Calculated properties

## Ba3CaFe2O9 (P-3m1)
DFT (PBEsol) results
remark: doubtful
calculated band gap: 0.79 eV

## Ba3Sc4O9 (No. 148)
DFT (PBEsol) results
remark: without LO-TO splitting
highest zone-center phonon frequency: 717 cm⁻¹

## AlBN2 (Cm), -0.75% biaxial strain in the (001) plane
r2SCAN+rVV10 results
calculated band gap: 3.51 eV

## MgAgInTe3 (No. 8)
vdW-DF results
calculated band gap: 0.21 eV